Simulation summary

[r2SCAN ΔSCF on r2SCAN+rVV10 geometries] (2×2)-O_hcp/Ru(0001) at θ_O = 0.25, C atom (in C4F5; bonded to 2 F and C, and to Ru of the surface) of reacted hexafluorobutadiene (split into F (on Ru) and C4F5 (on O and Ru)), coverage 0.99 × 10¹⁴ cm⁻² (remark: its lab check passed, but had no case like this; other products may be lower): Fermi-referenced C 1s XPS binding energy calibrated to a single measured peak = 287.11 eV
[hybrid DFT (HSE06)] alpha-quartz SiO2 [P3221, #154], Si-site Hg (HgSi), minimum-energy configuration at every charge state (remark: the supercell may bias an open shell's anisotropy; not checked against measurements): change in formation energy per unit tensile biaxial strain in the (001) plane for charge state -1 with the Fermi level at the valence band maximum = -108 meV/%, strain derivative of the defect formation energy for uniaxial stress along [100] (tensile strain positive), charge state -1, E_F at the VBM, minimum over defect orientations = -65 meV/%, max ∂E_form/∂ε for [100] uniaxial stress, tension positive, maximum taken over orientations, charge state q = -1, ε_F = VBM = -25 meV/%